gas-phase NCO⁺ formation via e⁻ + V(NCO)4 → V(NCO)3 + NCO⁺ + 2e⁻ by r²SCAN-D4//ωB97X-D3(BJ) (remark: not checked against measurements; a structure keeps a stray imaginary mode) -> thermochemical threshold E_th(0 K) 15.37 eV